First-principles data

We ran r2SCAN on a Zn atom (bonded to 4 O; 3.25 Å from the defect) at an O vacancy holding one H (charge +1; as H on metal; the missing O was bonded to 3 In; nearest metals In at 2.0 Å, In at 2.1 Å, In at 2.4 Å, Ga at 3.1 Å and Zn at 3.3 Å) in amorphous 2:3:1 indium-gallium-zinc oxide (remark: not checked against measurements; a learned potential made the glass; without the cell's charged background, about 0.2 eV higher per unit of positive charge; with the core hole its sign may differ) and found that its initial-state Zn 1s core-level binding energy shift relative to the Zn average in the defect-free film is 0.23 eV and its Zn 1s BE shift (initial state only, same atom, defective minus pristine) is 0.02 eV.
We ran r2SCAN on a Zn atom (bonded to 4 O; 3.72 Å from the defect) at interstitial H (charge -1; as H on metal; nearest metals Zn at 1.6 Å, Zn at 1.9 Å, In at 2.2 Å, Zn at 3.0 Å and Zn at 3.1 Å) in In-Zn-O in the amorphous phase (In:Zn at. ratio 1:3) (remark: not checked against measurements; a learned potential made the glass; usually not the lowest form at this charge; without the cell's charged background, about 0.2 eV higher per unit of positive charge; with the core hole its sign may differ) and found that its initial-state Zn 1s core-level binding energy shift relative to the Zn average in the defect-free film is -0.31 eV and its Zn 1s BE shift (initial state only, same atom, defective minus pristine) is -0.39 eV.
When a Zn atom (bonded to 4 O; 2.44 Å from the defect) at interstitial H (charge +1; as a hydroxyl; nearest metals Zn at 2.3 Å, Zn at 2.4 Å, Zn at 2.4 Å, Zn at 2.6 Å and Ga at 3.6 Å) in Ga-Zn-O in the amorphous phase (Ga:Zn at. ratio 1:1) is calculated with r2SCAN (remark: not checked against measurements; a learned potential made the glass; without the cell's charged background, about 0.2 eV higher per unit of positive charge; with the core hole its sign may differ), the initial-state Zn 1s core-level binding energy shift relative to the Zn average in the defect-free film is 0.03 eV and the Zn 1s BE shift (initial state only, same atom, defective minus pristine) is 0.14 eV.
We ran r2SCAN on a Zn atom (bonded to 5 O; 3.76 Å from the defect) at an O vacancy holding one H (charge +1; as H on metal; the missing O was bonded to 3 In; nearest metals In at 2.1 Å, In at 2.3 Å, In at 2.5 Å, Zn at 3.4 Å and In at 3.5 Å) in amorphous In-Ga-Zn oxide (In:Ga:Zn = 5:1:6) (remark: not checked against measurements; a learned potential made the glass; without the cell's charged background, about 0.2 eV higher per unit of positive charge; with the core hole its sign may differ) and found that its initial-state Zn 1s core-level binding energy shift relative to the Zn average in the defect-free film is 0.06 eV and its Zn 1s BE shift (initial state only, same atom, defective minus pristine) is 0.07 eV.
We ran r2SCAN on a Zn atom (bonded to 3 O; 3.17 Å from the defect) at an O vacancy with one H 2.2 Å away (charge -1; as H on metal; the missing O was bonded to 3 Ga; the metals nearest to the vacant site are Ga at 1.6 Å, Ga at 1.6 Å, Ga at 2.5 Å, Ga at 3.2 Å and Ga at 3.3 Å) in amorphous 1:3:2 indium-gallium-zinc oxide (remark: not checked against measurements; a learned potential made the glass; metals trap two of the electrons, and in HSE06 such forms are almost never as stable as charge +1; without the cell's charged background, about 0.2 eV higher per unit of positive charge; with the core hole its sign may differ) and found that its initial-state Zn 1s core-level binding energy shift relative to the Zn average in the defect-free film is 0.46 eV and its Zn 1s BE shift (initial state only, same atom, defective minus pristine) is -0.08 eV.
We ran r2SCAN on a Zn atom (bonded to 4 O; 2.21 Å from the defect) at interstitial H (charge -1; as a hydroxyl; nearest metals Zn at 2.2 Å, Zn at 2.5 Å, Ga at 2.5 Å, Ga at 2.7 Å and Ga at 2.7 Å) in Ga-Zn-O in the amorphous phase (Ga:Zn at. ratio 2:1) (remark: not checked against measurements; a learned potential made the glass; the structure isn't a minimum in HSE06; metals trap two of the electrons; includes a lasting rearrangement of the glass; without the cell's charged background, about 0.2 eV higher per unit of positive charge; with the core hole its sign may differ) and found that its initial-state Zn 1s core-level binding energy shift relative to the Zn average in the defect-free film is 0.29 eV and its Zn 1s BE shift (initial state only, same atom, defective minus pristine) is 0.39 eV.
When a Zn atom (bonded to 6 O; 3.48 Å from the defect) at an O vacancy holding one H (charge -1; as H on metal; the missing O was bonded to 1 In and 2 Zn; nearest metals Zn at 1.8 Å, In at 1.9 Å, Zn at 1.9 Å, In at 3.1 Å and Ga at 3.5 Å) in amorphous 3:1:2 indium-gallium-zinc oxide is calculated with r2SCAN (remark: not checked against measurements; a learned potential made the glass; it may ionize in a larger cell; metals trap two of the electrons, and in HSE06 such forms are almost never as stable as charge +1; without the cell's charged background, about 0.2 eV higher per unit of positive charge; with the core hole its sign may differ), the initial-state Zn 1s core-level binding energy shift relative to the Zn average in the defect-free film is -0.38 eV and the Zn 1s BE shift (initial state only, same atom, defective minus pristine) is -0.05 eV.
When a Zn atom (bonded to 4 O; 2.15 Å from the defect) at an O vacancy holding two H (charge +2; as one H on metal and a hydroxyl; the missing O was bonded to 1 Ga and 3 Zn; nearest metals Ga at 1.7 Å, Zn at 2.1 Å, Zn at 2.1 Å, Zn at 2.3 Å and Zn at 3.4 Å) in Ga-Zn-O in the amorphous phase (Ga:Zn at. ratio 1:5) is calculated with r2SCAN (remark: not checked against measurements; a learned potential made the glass; without the cell's charged background, about 0.2 eV higher per unit of positive charge; with the core hole its sign may differ), the initial-state Zn 1s core-level binding energy shift relative to the Zn average in the defect-free film is 0.73 eV and the Zn 1s BE shift (initial state only, same atom, defective minus pristine) is 0.59 eV.
When a Zn atom (bonded to 4 O; 3.07 Å from the defect) at an O vacancy holding one H (charge -1; as H on metal; the missing O was bonded to 2 In, 1 Ga and 1 Zn; nearest metals In at 2.0 Å, In at 2.2 Å, Zn at 2.5 Å, Ga at 3.0 Å and Zn at 3.1 Å) in amorphous 2:1:3 indium-gallium-zinc oxide is calculated with r2SCAN (remark: not checked against measurements; a learned potential made the glass; metals trap two of the electrons, and in HSE06 such forms are almost never as stable as charge +1; without the cell's charged background, about 0.2 eV higher per unit of positive charge; with the core hole its sign may differ), the initial-state Zn 1s core-level binding energy shift relative to the Zn average in the defect-free film is 0.45 eV and the Zn 1s BE shift (initial state only, same atom, defective minus pristine) is 0.15 eV.
When a Zn atom (bonded to 5 O; 3.89 Å from the defect) at an O vacancy holding two H (charge +2; as one H on metal and a hydroxyl; the missing O was bonded to 4 In; nearest metals In at 1.9 Å, In at 2.0 Å, In at 2.4 Å, In at 2.6 Å and In at 3.3 Å) in amorphous In-Zn oxide (In:Zn = 2:1) is calculated with r2SCAN (remark: not checked against measurements; a learned potential made the glass; includes a lasting rearrangement of the glass; without the cell's charged background, about 0.2 eV higher per unit of positive charge; with the core hole its sign may differ), the initial-state Zn 1s core-level binding energy shift relative to the Zn average in the defect-free film is 0.07 eV and the Zn 1s BE shift (initial state only, same atom, defective minus pristine) is 0.25 eV.
We ran r2SCAN on a Zn atom (bonded to 4 O; 3.77 Å from the defect) (the lower in shift of 2 such) at an O vacancy with one H 3.8 Å away (charge -1; as H on metal; the missing O was bonded to 2 Ga and 1 Zn; the metals nearest to the vacant site are Zn at 1.7 Å, Ga at 1.8 Å, Zn at 2.1 Å, Zn at 2.4 Å and Zn at 2.8 Å) in Ga-Zn-O in the amorphous phase (Ga:Zn at. ratio 1:2) (remark: not checked against measurements; a learned potential made the glass; metals trap two of the electrons, and in HSE06 such forms are almost never as stable as charge +1; without the cell's charged background, about 0.2 eV higher per unit of positive charge; with the core hole its sign may differ) and found that its initial-state Zn 1s core-level binding energy shift relative to the Zn average in the defect-free film is 0.15 eV and its Zn 1s BE shift (initial state only, same atom, defective minus pristine) is -0.08 eV.
When a Zn atom (bonded to 4 O; 1.93 Å from the defect) at an O vacancy (charge +2; the missing O was bonded to 1 In and 3 Zn; nearest metals Zn at 1.7 Å, Zn at 1.9 Å, Zn at 2.5 Å, In at 2.7 Å and Zn at 3.3 Å) in In-Zn-O in the amorphous phase (In:Zn at. ratio 1:5) is calculated with r2SCAN (remark: not checked against measurements; a learned potential made the glass; includes a lasting rearrangement of the glass; without the cell's charged background, about 0.2 eV higher per unit of positive charge; with the core hole its sign may differ), the initial-state Zn 1s core-level binding energy shift relative to the Zn average in the defect-free film is 0.56 eV and the Zn 1s BE shift (initial state only, same atom, defective minus pristine) is 0.32 eV.